Calculated properties

formula & space group & system & theory & remark & mean electron mass [electron masses] \\
\hline
PbS2Sn & No. 11 & freestanding sheet, 2-layer-thick film & DFT-LDA & doubtful & 0.19 \\
MgCdZnO3 & P3m1 & - & GGA-PBEsol & - & 0.20 \\
In3GaSe4 & Pm & sheet, 1 layer & PBE+D3(BJ) & - & 0.18 \\
In4SSeTe2 & No. 6 & freestanding sheet, 1 ML & PBE+D3(BJ) & - & 0.21 \\
SSeSn & No. 8 & freestanding sheet, 2-layer-thick film & PBE+D3(BJ) & doubtful & 0.34 \\
Ge2CO2 & I-4m2 & - & PBE+D3 & doubtful: differences from other cells or methods may come from unequal k-meshes, smearings or other settings & 0.29 \\
bismuth tellurium chloride & No. 186 & freestanding sheet, 2-layer-thick film & PBE+D3(BJ) & - & 0.18 \\
rhombohedral antimony(III) iodide & No. 148 & - & GLLB-SC & - & 0.54 \\